Simulation summary

According to N12, a Sc₃RhCo₂(101) slab in P4/mmm (11.8 Å thick layer) has a net magnetization of 0.15 μ_B/atom.
At the DFT (LDA) level, Zn substituting for Al (site 7 of 8) in Al8P7As in Pm (1 in 32) shows a computed width of the largest electronic gap close to E_F of 1.360 eV and a computed E_gap (HOMO-LUMO) of 0.000 eV.